Calculated properties

Task: estimate the SevenNet-0 (machine-learned potential) result for tetragonal FeCo2Mn (P4mm).
Answer: bulk modulus K 385 GPa

Task: estimate the LDA result for trigonal Sc2Ge2Te5 (P-3m1).
Answer: bulk modulus K 41 GPa

Task: estimate the PET-OMat-S (machine-learned potential) result for hexagonal W5Mo2N7 (P-6m2).
Answer: bulk modulus K 355 GPa

Q: What does SevenNet-l3i5 (machine-learned potential) give for trigonal TaWAl10 (P312)?
A: The bulk modulus K is 126 GPa.